Computed values

[DFT-r2SCAN] Mg2SnSiN4 (space group I-42m): bulk modulus = 164 GPa